First-principles data

Q: What does LDA give for In/Nb co-substituted ZrO2 (monoclinic, P21/c) with cation fractions of 12.5% and 12.5%, respectively (cell and ions relaxed to zero stress, single Zr24In4Nb4O64 SQS cell) (remark: not checked against measurements)?
A: The shortest edge length of the pseudo-cubic unit cell is 5.068 Å, the intermediate-length cell edge in the pseudocubic setting is 5.171 Å and the length of the longest pseudocubic cell edge is 5.226 Å.

Task: estimate the r2SCAN+rVV10 result for Al-doped tetragonal (P42/nmc) Hf0.5Zr0.5O2 with Al on 6.25% of cation sites and compensating vacancies on 1.56% of O sites (epitaxial constraint: polar phase (001), biaxial strain +1%, orientation of lowest energy for this phase, 1 SQS, Hf15Zr15Al2O63) (remark: not checked against measurements; the tetragonal cell is distorted, and is tetragonal only on average).
Answer: shortest edge length of the pseudo-cubic unit cell 5.052 Å, intermediate-length cell edge in the pseudocubic setting 5.069 Å and length of the longest pseudocubic cell edge 5.293 Å

Q: What does r2SCAN+rVV10 give for vacancy-compensated Al-doped HfO2 (monoclinic, P21/c) with 6.25% Al on cation sites and 1.56% vacancies on O sites (epitaxial constraint: polar phase (001), biaxial strain +2%, orientation of lowest energy for this phase, 1 SQS, Hf30Al2O63) (remark: not checked against measurements)?
A: The shortest edge length of the pseudo-cubic unit cell is 5.098 Å, the intermediate-length cell edge in the pseudocubic setting is 5.100 Å and the length of the longest pseudocubic cell edge is 5.327 Å.

Q: What does r2SCAN+rVV10 give for ZrO2, polar orthorhombic phase (Pca21) (epitaxially strained to the (001) plane of the polar phase at -1% biaxial strain, in its own lowest-energy orientation) (remark: not checked against measurements)?
A: The shortest edge length of the pseudo-cubic unit cell is 5.010 Å, the intermediate-length cell edge in the pseudocubic setting is 5.116 Å and the length of the longest pseudocubic cell edge is 5.218 Å.